## rhombohedral Sr3Sc4O9 in No. 146
r2SCANh results
high-frequency dielectric constant: 3.82
lowest Γ-point optical vibrational wavenumber: 42 cm-1
highest Γ-point phonon frequency including LO–TO splitting: 744 cm-1